DFT results

Formula, Space group, Case, Functional, Remark, "Photon energy of vertical emission on electron capture at charge -2, if radiative [eV]", "Vertical excitation energy from the defect level to the CBM, initial charge state -3 [eV]", "Vertical PL energy, valence band hole captured by the defect at q = -3 [eV]", Optical ionization energy (vertical) for hole detrapping from charge -2 [eV]
4H-SiC, P63mc, "Mg on Si's site next to interstitial F, on the hexagonal site of Si, net spin 1 μB at charge -2 and 0 μB at charge -3", DFT-r2SCAN, one charge is never the lowest (negative U); the pair isn't bound at some charges; such energies were too low in their lab check, 0.16, 1.25, 1.35, 2.45